DFT results

r²SCAN+rVV10 gives SrTe3 (space group P-421m) an average volume per atom of 32.9 Å³/atom.